Calculated properties

amorphous AlOF (a-AlOF), reaction Al* + F* + SiBr4(g) → AlBr* + SiFBr3(g) at a top Al atom (originally bonded to 4 F and 2 O), after surface restructuring, in a cell of 1.39 nm² by HSE06-D3(BJ)//r2SCAN+rVV10 (remark: not checked against measurements; one site of one small amorphous model) => ligand-uptake reaction energy -0.36 eV
β-ZrF₄(100) slab, reaction Zr(CH3)3* + F* + Al(CH3)3(g) → Zr(CH3)4* + AlF(CH3)2(g) at a top Zr atom (originally bonded to 6 F), A = 1.54 nm² per surface cell by r2SCAN+rVV10 (remark: not checked against measurements) => ligand-uptake reaction energy 0.96 eV
bare monoclinic ZrO2(-111), reaction Zr* + CF3COOH(g) → Zr(CF3COO)* + H* (on O) at a top Zr atom (originally bonded to 6 O), 1.33 nm² cell by ωB97M-V//r2SCAN+rVV10 (remark: not checked against measurements) => ligand-uptake reaction energy -3.01 eV
fluorinated α-Al2O3(0001), with 15.3 F per nm², reaction Al* + F* + H2O(g) → Al(OH)* + HF(g) at a top Al atom (originally bonded to 3 O and 3 F), 1.37 nm² cell by ωB97M-V//r2SCAN+rVV10 (remark: not checked against measurements) => ligand-uptake reaction energy 0.25 eV
bare m-HfO₂(-111) surface, reaction Hf(SCH3)* + CH3SH(g) → Hf(SCH3)2* + H* (on O) at a top Hf atom (originally bonded to 6 O), A = 1.31 nm² per surface cell by r2SCAN+rVV10 (remark: not checked against measurements) => ligand-uptake reaction energy -1.43 eV
α-AlF3(11-20), reaction Al* + CO(g) → Al(CO)* at a top Al atom (originally bonded to 5 F), 1.39 nm² cell by ωB97M-V//r2SCAN+rVV10 (remark: not checked against measurements) => ligand-uptake reaction energy -0.75 eV
bare m-HfO₂(-111) surface, reaction Hf(OCH3)2* + CH3OH(g) → Hf(OCH3)3* + H* (on O) at a top Hf atom (originally bonded to 6 O), A = 1.31 nm² per surface cell by RPBE//r2SCAN+rVV10 (remark: not checked against measurements; a state may be metastable) => ligand-uptake reaction energy -0.10 eV
fluorine-passivated wurtzite ZnO(10-10) with 11.9 fluorine atoms per nm², reaction Zn(CH3COO)* + F* + CH3COOH(g) → Zn(CH3COO)2* + HF(g) at a top Zn atom (originally bonded to 4 F and 1 O), A = 1.34 nm² per surface cell by rev-vdW-DF2//r2SCAN+rVV10 (remark: not checked against measurements; the surface is metastable, as it has a lower form) => ligand-uptake reaction energy -0.79 eV
fluorinated anatase TiO₂(101), with 10.3 F per nm², reaction Ti* + F* + Hhfac(g) → Ti(hfac)* + HF(g) at a top Ti atom (originally bonded to 4 O and 2 F), A = 1.16 nm² per surface cell by HSE06-D3(BJ)//r2SCAN+rVV10 (remark: not checked against measurements) => ligand-uptake reaction energy 0.25 eV
LaF₃(0001), reaction La* + F* + iPrOH(g) → La(OiPr)* + HF(g) at a top La atom (originally bonded to 9 F), A = 1.33 nm² per surface cell by HSE06-D3(BJ)//r2SCAN+rVV10 (remark: not checked against measurements) => ligand-uptake reaction energy 0.26 eV
amorphous SiO₂ (4.1 F nm⁻²), reaction Si* + F* + Al(CH3)3(g) → Si(CH3)* + AlF(CH3)2(g) at a top Si atom (originally bonded to 3 O and 1 F), A = 1.45 nm² per surface cell by rev-vdW-DF2//r2SCAN+rVV10 (remark: not checked against measurements; one patch of a glass that a learned potential made) => ligand-uptake reaction energy -0.77 eV
(100) surface of β-ZrF₄ with one ZrF₄ unit added, reaction Zr* + F* + CH3OH(g) → Zr(OCH3)* + HF(g) at the added Zr atom (originally bonded to 6 F), A = 1.54 nm² per surface cell by ωB97M-V//r2SCAN+rVV10 (remark: not checked against measurements; a state may be metastable) => ligand-uptake reaction energy 0.03 eV
CoCl₂(10-14), reaction Co(hfac)* + Cl* + Hhfac(g) → Co(hfac)2* + HCl(g) at a top Co atom (originally bonded to 5 Cl), A = 1.49 nm² per surface cell by HSE06-D3(BJ)//r2SCAN+rVV10 (remark: not checked against measurements; crowded by its periodic images) => ligand-uptake reaction energy 0.32 eV
amorphous GaF3, reaction Ga* + F* + CH4(g) → Ga(CH3)* + HF(g) at a top Ga atom (originally bonded to 5 F), 1.39 nm² cell by r2SCAN+rVV10 (remark: not checked against measurements; one site of one small amorphous model) => ligand-uptake reaction energy 0.43 eV
fluorinated rutile SnO2(110), with 9.3 F per nm², reaction Sn(CH3)* + F* + Al(CH3)3(g) → Sn(CH3)2* + AlF(CH3)2(g) at a top Sn atom (originally bonded to 5 O and 1 F), 1.29 nm² cell by HSE06-D3(BJ)//r2SCAN+rVV10 (remark: not checked against measurements; a state may be metastable; sensitive to the slab's thickness) => ligand-uptake reaction energy 1.27 eV